Q: What does HSE06 give for V2Tl in I4/mmm (using the Nb2Tl cell parameters)?
A: The frequency of the lowest Γ-point optical mode (negative values denote imaginary frequencies) is 86.61 cm-1.

Q: What does PBEsol give for K2TiRuC6 in Fm-3m?
A: The frequency of the lowest Γ-point optical mode (negative values denote imaginary frequencies) is -152.0 cm-1.

Q: What does GFN1-xTB (tight binding) give for omega-phase niobium metal (+1.5% [1-100] uniaxial strain)?
A: The frequency of the lowest Γ-point optical mode (negative values denote imaginary frequencies) is -118.9 cm-1.

Q: What does r2SCAN give for ordered Ga0.5Al0.5N in P2/m?
A: The frequency of the lowest Γ-point optical mode (negative values denote imaginary frequencies) is 156.1 cm-1, the mean κ_lat (T = 300 K) is 16.30 W/m·K and the mean κ_lat of the monoisotopic crystal at T = 300 K is 16.38 W/m·K.

Task: estimate the PET-OMat-S (machine-learned potential) result for NaCaLuH6 in P-6.
Answer: frequency of the lowest Γ-point optical mode (negative values denote imaginary frequencies) 41.33 cm-1

Task: estimate the r2SCAN result for Ba4Zr3PbO12 in Im-3m (-1.6% [111] uniaxial strain).
Answer: frequency of the lowest Γ-point optical mode (negative values denote imaginary frequencies) 45.51 cm-1

Task: estimate the PBEsol result for K2Li2SnSe4 in C2/m.
Answer: frequency of the lowest Γ-point optical mode (negative values denote imaginary frequencies) 70.00 cm-1

Task: estimate the MACE-MPA-0 (machine-learned potential) result for Nb2VMn3 in P4/mmm.
Answer: frequency of the lowest Γ-point optical mode (negative values denote imaginary frequencies) 93.76 cm-1